First-principles data

Q: What does r2SCAN meta-GGA give for distrontium iridium tetroxide (Sr2IrO4) (I41/acd, no. 142)?
A: The interband ε2 at 0.5 eV is 1.5, the interband ε2 at 0.75 eV is 0.51, the interband ε2 at 1 eV is 0.22, the interband ε2 at 1.25 eV is 0.16, the interband ε2 at 1.5 eV is 0.09 and the interband ε2 at 2 eV is 1.0.

Task: estimate the r2SCAN meta-GGA result for Ba2Rh5Ga4 intermetallic (Fmmm, no. 69).
Answer: D(EF) 0.45 per eV per atom

Task: estimate the r2SCAN meta-GGA result for the vanadium telluride V3Te (Pm-3n, no. 223).
Answer: L* 84, color coordinate a* 1, color parameter b* 0.00 and CIE 1976 a,b chroma 1

Q: What does r2SCAN meta-GGA give for RhPb2 intermetallic (I4/mcm, no. 140)?
A: The Vzz(Rh) is -2.15 ×10²¹ V/m², the rhodium electric field gradient (EFG) asymmetry parameter is 0.00, the Vzz(Pb) is -22.5 ×10²¹ V/m² and the lead electric field gradient (EFG) asymmetry parameter is 0.38.

Task: estimate the r2SCAN+U result for KLaFeAmO6 (F-43m, no. 216).
Answer: Fe local moment 3.85 μ_B and Am local moment 4.11 μ_B

Task: estimate the r2SCAN+rVV10 result for the sodium thallium indium bromide NaTl2InBr6 (R-3, no. 148).
Answer: DOS effective mass md* of the conduction band 0.93 m_0, electron effective density of states (Nc) at 300 K 2.2e+19 per cm³, CB1–CB2 separation 2.54 eV, hole effective mass 2.7 m_0, hole density-of-states effective mass 6.9 m_0 and NV (300 K) 4.6e+20 per cm³

Q: What does r2SCAN meta-GGA give for Sc5Ni4Si6 (Immm)?
A: The mean imaginary part of the interband dielectric function from 800 to 2500 nm is 27.

Task: estimate the r2SCAN meta-GGA result for Ca8Zn2Al (Immm).
Answer: Vzz(Zn) 1.63 ×10²¹ V/m², zinc electric field gradient (EFG) asymmetry parameter 0.22, Zn NQCC (absolute value) 4.82 MHz, Zn NQR frequency ν_NQR (highest line) 1.43 MHz, Vzz(Al) -0.60 ×10²¹ V/m² and aluminum electric field gradient (EFG) asymmetry parameter 0.43